Simulation summary

Calculations on Ti substituting for Mo at the coincidence interface of tetragonal MoSi2(110) with Ti-terminated TiN(111) (most stable site, one solute atom per 0.71 nm², matched at 4:9 surface cells, rotated by 0.1°, TiN strained by 0.9% and 0.6%) with DFT-r2SCAN (remark: an idealized interface, with no sites tried inside the TiN; may not be fully relaxed) yield a shortest Ti-Ti distance from the solute of 2.52 Å, a shortest Ti-Si distance from the solute of 2.58 Å, a shortest Ti-Mo distance from the solute of 3.24 Å, a Bader charge of the Ti solute of 1.04 e, a Hirshfeld magnetic moment of the Ti solute of 0.35 μB and a Voronoi volume of the Ti solute of 14.6 Å³.